formula; case; functional; remark; equilibrium trap charge state with EF at Ev of a-ZrO₂ [e]; stable charge state with the Fermi level at the conduction band minimum of a-ZrO₂ [e]
O vacancy near the amorphous ZrO₂/amorphous SiO₂ interface; 2.0 Å into the amorphous ZrO2 from interface 2, at a site bonded to 3 Zr; HISS; "one site in one model; shallow levels aren't counted; a lower structure may be missing"; 2; 0.00